Simulation summary

At the DFT (r2SCAN) level, NaAg3Bi2O6 (P6322, #182) shows an energy above competing phases of -7 meV/atom.

At the hybrid DFT (HSE06) level, LiBaSeF (P4/nmm, #129) shows a theoretical band gap of 4.10 eV.